When an In atom (bonded to 6 O at 2.13 to 2.29 Å) in In2O3 (amorphous) (defect-free, quenched sample 7) is calculated with r2SCAN (remark: such values missed their lab check, which had only other elements; a learned potential made the glass), the QCC C_Q for In-115 is 167 MHz and the η (EFG) is 0.13.
We ran HSE06 on r2SCAN geometries on an In atom (bonded to 6 O at 2.07 to 2.36 Å) in amorphous In-Ga-O with In:Ga = 1:1 (defect-free, quenched sample 8) (remark: such values missed their lab check, which had only other elements; a learned potential made the glass) and found that its QCC C_Q for In-115 is 187 MHz.
We ran HSE06 on r2SCAN geometries on an In atom (bonded to 6 O at 2.09 to 2.40 Å) in amorphous In-Ga oxide (In:Ga = 2:1) (defect-free, quenched sample 6) (remark: such values missed their lab check, which had only other elements; a learned potential made the glass; the sign means little, as η is near 1) and found that its QCC C_Q for In-115 is 129 MHz.
When an In atom (bonded to 6 O; 3.58 Å from the defect) at interstitial H (charge -1; as H on metal; nearest metals In at 1.8 Å, In at 2.3 Å, In at 2.4 Å, In at 3.6 Å and In at 3.7 Å) in amorphous In-Zn-O with In:Zn = 5:1 is calculated with LAK on r2SCAN geometries (remark: such values missed their lab check, which had only other elements; a learned potential made the glass; usually not the lowest form at this charge; includes a lasting rearrangement of the glass), the QCC C_Q for In-115 is -156 MHz.
We ran r2SCAN on an In atom (bonded to 5 O at 2.08 to 2.17 Å) in amorphous In-Ga-O with In:Ga = 3:1 (defect-free, quenched sample 5) (remark: such values missed their lab check, which had only other elements; a learned potential made the glass) and found that its QCC C_Q for In-115 is 142 MHz and its η (EFG) is 0.77.
When an In atom (bonded to 5 O and 1 H; to 6 O without the defect; 1.89 Å from the defect) at interstitial H (charge -1; as H on metal; nearest metals Zn at 1.7 Å, In at 1.9 Å, Zn at 2.6 Å, In at 3.2 Å and In at 3.3 Å) in amorphous In-Ga-Zn-O (In:Ga:Zn = 5:1:3) is calculated with r2SCAN (remark: such values missed their lab check, which had only other elements; a learned potential made the glass; usually not the lowest form at this charge; includes a lasting rearrangement of the glass), the QCC C_Q for In-115 is 179 MHz and the η (EFG) is 0.67.
We ran HSE06 on r2SCAN geometries on an In atom (bonded to 6 O; 3.99 Å from the defect) at an O vacancy holding one H (charge +1; as H on metal; the missing O was bonded to 3 In; nearest metals In at 2.1 Å, In at 2.2 Å, In at 2.5 Å, Zn at 3.1 Å and Zn at 3.1 Å) in amorphous In-Zn oxide (In:Zn = 2:1) (remark: such values missed their lab check, which had only other elements; a learned potential made the glass) and found that its QCC C_Q for In-115 is -253 MHz.
When an In atom (bonded to 5 O; 3.39 Å from the defect) at interstitial H (charge +1; as a hydroxyl; nearest metals Ga at 2.4 Å, Ga at 2.5 Å, In at 2.7 Å, Ga at 2.9 Å and Ga at 3.0 Å) in amorphous In-Ga-Zn oxide (In:Ga:Zn = 2:3:1) is calculated with LAK on r2SCAN geometries (remark: such values missed their lab check, which had only other elements; a learned potential made the glass), the QCC C_Q for In-115 is -48 MHz.
We ran r2SCAN on an In atom (bonded to 5 O; 3.46 Å from the defect) at interstitial H (charge -1; as H on metal; nearest metals Zn at 1.6 Å, In at 2.0 Å, Zn at 2.4 Å, Zn at 2.6 Å and Zn at 3.2 Å) in amorphous In-Ga-Zn-O (In:Ga:Zn = 5:1:6) (remark: such values missed their lab check, which had only other elements; a learned potential made the glass; usually not the lowest form at this charge; includes a lasting rearrangement of the glass; the sign means little, as η is near 1) and found that its QCC C_Q for In-115 is -150 MHz and its η (EFG) is 0.96.
When an In atom (bonded to 5 O at 2.05 to 2.39 Å) in amorphous In-Zn-O with In:Zn = 1:2 (defect-free, quenched sample 6) is calculated with HSE06 on r2SCAN geometries (remark: such values missed their lab check, which had only other elements; a learned potential made the glass), the QCC C_Q for In-115 is 266 MHz.
We ran HSE06 on r2SCAN geometries on an In atom (bonded to 5 O; 3.94 Å from the defect) at an O vacancy holding one H (charge -1; as H on metal; the missing O was bonded to 2 In, 1 Ga and 1 Zn; nearest metals Ga at 1.6 Å, In at 2.1 Å, In at 2.2 Å, Zn at 2.9 Å and Zn at 3.0 Å) in amorphous In-Ga-Zn oxide (In:Ga:Zn = 3:2:1) (remark: such values missed their lab check, which had only other elements; a learned potential made the glass; it may ionize in a larger cell; metals trap two of the electrons, and in HSE06 such forms are almost never as stable as charge +1) and found that its QCC C_Q for In-115 is 209 MHz.
When an In atom (bonded to 6 O; 3.91 Å from the defect) at an O vacancy (charge +2; the missing O was bonded to 4 Zn; nearest metals Zn at 1.9 Å, Zn at 2.0 Å, Zn at 2.1 Å, Zn at 2.9 Å and Zn at 3.3 Å) in amorphous In-Zn-O with In:Zn = 1:5 is calculated with LAK on r2SCAN geometries (remark: such values missed their lab check, which had only other elements; a learned potential made the glass; the sign means little, as η is near 1), the QCC C_Q for In-115 is 100 MHz.
We ran r2SCAN on an In atom (bonded to 6 O; 3.21 Å from the defect) at an O vacancy holding two H (charge +2; as one H on metal and a hydroxyl; the missing O was bonded to 2 In and 2 Zn; nearest metals In at 2.1 Å, In at 2.2 Å, Zn at 2.6 Å, Zn at 3.1 Å and Zn at 3.2 Å) in amorphous In-Ga-Zn-O (In:Ga:Zn = 2:1:3) (remark: such values missed their lab check, which had only other elements; a learned potential made the glass) and found that its QCC C_Q for In-115 is 273 MHz and its η (EFG) is 0.73.
We ran LAK on r2SCAN geometries on an In atom (with a share of the trapped electrons; neighbours O at 2.15, 2.18, 2.33 and 2.50 Å; H at 2.40 Å; nearest metal Zn at 2.94 Å; 1.75 Å from the defect) at an O vacancy holding one H (charge -1; as H on metal; the missing O was bonded to 1 In and 3 Zn; nearest metals In at 1.7 Å, Zn at 1.9 Å, Zn at 2.0 Å, Zn at 2.2 Å and Zn at 3.1 Å) in amorphous In-Zn-O with In:Zn = 1:3 (remark: such values missed their lab check, which had only other elements; a learned potential made the glass; it may ionize in a larger cell; metals trap two of the electrons, and in HSE06 such forms are almost never as stable as charge +1) and found that its QCC C_Q for In-115 is -295 MHz and its η (EFG) is 0.51.
When an In atom (bonded to 6 O; 3.54 Å from the defect) at an O vacancy holding one H (charge +1; as H on metal; the missing O was bonded to 2 In and 1 Ga; nearest metals Ga at 1.7 Å, In at 2.4 Å, In at 2.6 Å, In at 3.3 Å and In at 3.6 Å) in amorphous In-Ga-Zn-O (In:Ga:Zn = 4:1:1) is calculated with r2SCAN (remark: such values missed their lab check, which had only other elements; a learned potential made the glass), the QCC C_Q for In-115 is 88 MHz and the η (EFG) is 0.17.
We ran LAK on r2SCAN geometries on an In atom (bonded to 5 O; to 6 O without the defect; 2.52 Å from the defect) at an O vacancy (charge +2; the missing O was bonded to 4 In; nearest metals In at 2.3 Å, In at 2.5 Å, In at 2.7 Å, In at 2.8 Å and Zn at 3.1 Å) in amorphous In-Zn-O with In:Zn = 1:1 (remark: such values missed their lab check, which had only other elements; a learned potential made the glass; includes a lasting rearrangement of the glass; the sign means little, as η is near 1) and found that its QCC C_Q for In-115 is -178 MHz.
When an In atom (bonded to 6 O; 3.73 Å from the defect) at an O vacancy holding two H (charge 0; as two H on metals; the missing O was bonded to 1 In and 2 Ga; nearest metals Ga at 2.0 Å, Ga at 2.2 Å, In at 2.7 Å, In at 3.4 Å and In at 3.6 Å) in amorphous In-Ga-Zn-O (In:Ga:Zn = 3:1:1) is calculated with LAK on r2SCAN geometries (remark: such values missed their lab check, which had only other elements; a learned potential made the glass), the QCC C_Q for In-115 is -216 MHz.
We ran LAK on r2SCAN geometries on an In atom (bonded to 6 O; 3.12 Å from the defect) at interstitial H (charge +1; as a hydroxyl; nearest metals In at 2.5 Å, In at 2.6 Å, In at 2.6 Å, In at 2.8 Å and In at 3.1 Å) in amorphous In-Ga-Zn-O (In:Ga:Zn = 10:1:1) (remark: such values missed their lab check, which had only other elements; a learned potential made the glass; includes a lasting rearrangement of the glass; the sign means little, as η is near 1) and found that its QCC C_Q for In-115 is -164 MHz.
When an In atom (bonded to 6 O; 3.53 Å from the defect) (the higher in coupling of 2 such) at an O vacancy with one H 2.7 Å away (charge -1; as H on metal; the missing O was bonded to 1 In, 1 Ga and 1 Zn; the metals nearest to the vacant site are In at 1.3 Å, Ga at 1.6 Å, Zn at 2.7 Å, In at 3.1 Å and Ga at 3.4 Å) in amorphous InGaZnO4 (cooled at 270 K/ps) is calculated with LAK on r2SCAN geometries (remark: such values missed their lab check, which had only other elements; a learned potential made the glass; metals trap two of the electrons, and in HSE06 such forms are almost never as stable as charge +1; the sign means little, as η is near 1), the QCC C_Q for In-115 is -189 MHz.
We ran LAK on r2SCAN geometries on an In atom (bonded to 5 O; 2.79 Å from the defect) at interstitial H (charge -1; as H on metal; nearest metals Zn at 1.7 Å, Ga at 1.9 Å, Ga at 2.8 Å, In at 2.8 Å and Zn at 2.9 Å) in amorphous In-Ga-Zn oxide (In:Ga:Zn = 1:3:6) (remark: such values missed their lab check, which had only other elements; a learned potential made the glass; usually not the lowest form at this charge) and found that its QCC C_Q for In-115 is -98 MHz.
When an In atom (bonded to 4 O and 1 H; to 5 O without the defect; 1.95 Å from the defect) at an O vacancy holding one H (charge +1; as H on metal; the missing O was bonded to 2 In and 1 Ga; nearest metals In at 1.9 Å, In at 2.1 Å, Ga at 2.8 Å, Zn at 3.3 Å and Ga at 3.4 Å) in amorphous In-Ga-Zn-O (In:Ga:Zn = 1:3:2) is calculated with HSE06 on r2SCAN geometries (remark: such values missed their lab check, which had only other elements; a learned potential made the glass), the QCC C_Q for In-115 is 323 MHz.
When an In atom (bonded to 5 O; 3.77 Å from the defect) at an O vacancy with one H 3.9 Å away (charge -1; as H on metal; the missing O was bonded to 1 In, 2 Ga and 1 Zn; the metals nearest to the vacant site are Ga at 1.8 Å, In at 2.0 Å, In at 2.2 Å, Zn at 2.5 Å and In at 3.2 Å) in amorphous In-Ga-Zn oxide (In:Ga:Zn = 1:2:1) is calculated with r2SCAN (remark: such values missed their lab check, which had only other elements; a learned potential made the glass; the structure isn't a minimum in HSE06; metals trap two of the electrons, and in HSE06 such forms are almost never as stable as charge +1), the QCC C_Q for In-115 is -254 MHz and the η (EFG) is 0.43.